Calculated properties

Q: What does r2SCAN+rVV10 give for triclinic ordered MoS0.5Se1.5 (P-1)?
A: The energy difference ΔE with respect to the Pm ordered configuration is 0.708 meV atom⁻¹.

Task: estimate the AM05 result for Rb2K2Ag2AsP (P1) (P1 order with 67% unlike pairs) (remark: doubtful: it includes the strain energy of another functional's geometry).
Answer: energy difference ΔE with respect to the Pm ordered configuration 0.175 meV atom⁻¹

Q: What does vdW-DF2 give for monoclinic NaLa2TlSe3S (C2/m) (C2/m-type order, 50% pairs of dissimilar atoms) (remark: doubtful: it includes the strain energy of another functional's geometry)?
A: The energy difference ΔE with respect to the Pm ordered configuration is 10.45 meV atom⁻¹.

Task: estimate the rigid-ion Morse (force field) result for orthorhombic ordered Mg0.5Zn0.5O (Pmn21).
Answer: energy difference ΔE with respect to the Pm ordered configuration 0.074 meV atom⁻¹